{"formula": "HfNiSi2", "sg": "P4/nmm", "case": "(100) slab, slab thickness = 3.7 Å", "xc": "r2SCAN+rVV10", "remark": "doubtful", "density of states within about 0.2 eV of the Fermi level [states/eV per atom]": 0.573}
{"formula": "AgIn", "case": "(100)-oriented film, slab thickness of about 13 Å, indexed in the ordered cell, In atoms nearest the surface replaced with Bi", "xc": "GGA-PBEsol", "density of states within about 0.2 eV of the Fermi level [states/eV per atom]": 0.350}
{"formula": "RhCo3", "sg": "P63/mmc", "case": "(0001) slab, slab thickness = 6.1 Å", "xc": "r²SCAN", "density of states within about 0.2 eV of the Fermi level [states/eV per atom]": 0.854, "largest spin moment on one atom [μB]": 2.123}
{"formula": "MgFe2", "sg": "P63/mmc", "case": "(10-10) surface, 4.1 Å film", "xc": "GGA-PBEsol", "density of states within about 0.2 eV of the Fermi level [states/eV per atom]": 0.801, "spin polarisation near the Fermi level [%]": -36.93, "largest spin moment on one atom [μB]": 2.562}
{"formula": "Ru4RhAl5", "sg": "P4/mmm", "case": "(101) slab, slab thickness = 8.7 Å", "xc": "GGA-PBEsol", "density of states within about 0.2 eV of the Fermi level [states/eV per atom]": 0.767}
{"formula": "marcasite-type CoSe2", "case": "(010) slab, slab thickness = 17.2 Å", "xc": "BEEF-vdW", "density of states within about 0.2 eV of the Fermi level [states/eV per atom]": 0.623}
{"formula": "TaNi2Al5", "sg": "I4/mmm", "xc": "GGA-PBEsol", "density of states within about 0.2 eV of the Fermi level [states/eV per atom]": 0.290, "shear modulus (Hill average) [GPa]": 91.26, "Young's modulus (Hill average) [GPa]": 227.6, "elastic constant C11 [GPa]": 269.1, "elastic constant C12 [GPa]": 72.57, "elastic constant C13 [GPa]": 108.0}
{"formula": "UIrSn", "sg": "P-62m", "case": "(10-10) slab, slab thickness = 6.3 Å", "xc": "HSE", "density of states within about 0.2 eV of the Fermi level [states/eV per atom]": 0.265, "spin polarisation near the Fermi level [%]": 20.25, "largest spin moment on one atom [μB]": 2.421}
{"formula": "Y2ScGa6", "sg": "P6/mmm", "case": "(10-10) surface, 19.0 Å film", "xc": "mBEEF", "density of states within about 0.2 eV of the Fermi level [states/eV per atom]": 0.473}
{"formula": "ZrPdIn2", "case": "(001) film, about 10 Å thick (on the ordered crystal's own axes)", "xc": "rev-vdW-DF2", "density of states within about 0.2 eV of the Fermi level [states/eV per atom]": 0.645}
{"formula": "FeGa2Al6", "sg": "P-62m", "xc": "r²SCAN", "density of states within about 0.2 eV of the Fermi level [states/eV per atom]": 0.259, "spin polarisation near the Fermi level [%]": 3.67, "largest spin moment on one atom [μB]": 0.788}
{"formula": "V-phase Sc2AlSi2", "xc": "LDA", "density of states within about 0.2 eV of the Fermi level [states/eV per atom]": 0.330}
{"formula": "In2Ga3N3As2", "sg": "Cm", "xc": "GGA-PBEsol", "density of states within about 0.2 eV of the Fermi level [states/eV per atom]": 0.094, "shear modulus (Hill average) [GPa]": 46.02, "Young's modulus (Hill average) [GPa]": 120.5, "Poisson's ratio (Hill average)": 0.309, "Vickers hardness (empirical estimate) [GPa]": 6.949, "longitudinal speed of sound in a polycrystal [km/s]": 5.164}
{"formula": "Ti2MoSb", "sg": "P4/mmm", "case": "(110) surface, 7.2 Å film", "xc": "r2SCAN+SOC", "density of states within about 0.2 eV of the Fermi level [states/eV per atom]": 0.876}
{"formula": "La2ZnSi", "sg": "P21/m", "case": "(010) slab, slab thickness = 10.3 Å", "xc": "r²SCAN", "density of states within about 0.2 eV of the Fermi level [states/eV per atom]": 0.889}
{"formula": "Y3Ru2Zn", "sg": "P4/mmm", "xc": "LDA", "density of states within about 0.2 eV of the Fermi level [states/eV per atom]": 0.647}